DFT results

Compound	Case	Theory	Remark	Result
a-InGaZnO4 cooled at a rate of 270 × 10¹² K/s	In atom (bonded to 5 O at 2.07 to 2.38 Å), defect-free, quenched sample 7	LAK on r2SCAN geometries	such values missed their lab check, which had only other elements; a learned potential made the glass	¹¹⁵In nuclear quadrupole coupling constant (C_Q) 376 MHz
amorphous In-Ga-Zn oxide (In:Ga:Zn = 4:1:1)	In atom (bonded to 5 O; 3.16 Å from the defect) at interstitial H (charge -1; as a hydroxyl; nearest metals Ga at 2.5 Å, Zn at 2.7 Å, In at 2.7 Å, Zn at 3.1 Å and In at 3.2 Å)	DFT-r2SCAN	such values missed their lab check, which had only other elements; a learned potential made the glass; it may ionize in a larger cell; metals trap two of the electrons, and in HSE06 such forms are almost never as stable as charge +1	¹¹⁵In nuclear quadrupole coupling constant (C_Q) 85 MHz; asymmetry parameter η of the electric field gradient tensor 0.89
amorphous In-Ga-O with In:Ga = 3:1	In atom (bonded to 6 O at 2.08 to 2.46 Å), defect-free, quenched sample 2	HSE06 on r2SCAN geometries	such values missed their lab check, which had only other elements; a learned potential made the glass	¹¹⁵In nuclear quadrupole coupling constant (C_Q) -268 MHz
a-In–Ga–Zn–O with cation ratio In:Ga:Zn = 2:1:1	In atom (bonded to 5 O at 2.05 to 2.17 Å), defect-free, quenched sample 2	LAK on r2SCAN geometries	such values missed their lab check, which had only other elements; a learned potential made the glass; the sign means little, as η is near 1	¹¹⁵In nuclear quadrupole coupling constant (C_Q) -169 MHz
a-In–Ga–Zn–O with cation ratio In:Ga:Zn = 3:1:2	In atom (bonded to 6 O; 3.47 Å from the defect) at interstitial H (charge -1; as H on metal; nearest metals Zn at 1.8 Å, In at 1.8 Å, Ga at 2.3 Å, Zn at 2.6 Å and In at 3.5 Å)	DFT-r2SCAN	such values missed their lab check, which had only other elements; a learned potential made the glass; usually not the lowest form at this charge	¹¹⁵In nuclear quadrupole coupling constant (C_Q) 220 MHz; asymmetry parameter η of the electric field gradient tensor 0.29
a-In–Ga–Zn–O with cation ratio In:Ga:Zn = 5:1:6	In atom (bonded to 5 O; 3.74 Å from the defect) at an O vacancy (charge +2; the missing O was bonded to 1 In and 3 Zn; nearest metals Zn at 2.0 Å, In at 2.3 Å, Zn at 2.4 Å, Zn at 2.5 Å and In at 3.6 Å)	HSE06 on r2SCAN geometries	such values missed their lab check, which had only other elements; a learned potential made the glass	¹¹⁵In nuclear quadrupole coupling constant (C_Q) 108 MHz
a-In–Ga–Zn–O with cation ratio In:Ga:Zn = 5:1:3	In atom (bonded to 6 O; 3.58 Å from the defect) at an O vacancy (charge 0; the missing O was bonded to 2 In, 1 Ga and 1 Zn; nearest metals Ga at 1.7 Å, Zn at 1.7 Å, In at 2.5 Å, In at 3.0 Å and Ga at 3.5 Å)	DFT-r2SCAN	such values missed their lab check, which had only other elements; a learned potential made the glass	¹¹⁵In nuclear quadrupole coupling constant (C_Q) -279 MHz; asymmetry parameter η of the electric field gradient tensor 0.42
In2O3 in the amorphous state	In atom (bonded to 5 O; 2.90 Å from the defect) at an O vacancy holding one H (charge +1; as H on metal; the missing O was bonded to 3 In; nearest metals In at 1.9 Å, In at 2.0 Å, In at 2.9 Å, In at 3.6 Å and In at 3.7 Å)	LAK on r2SCAN geometries	such values missed their lab check, which had only other elements; a learned potential made the glass	¹¹⁵In nuclear quadrupole coupling constant (C_Q) -260 MHz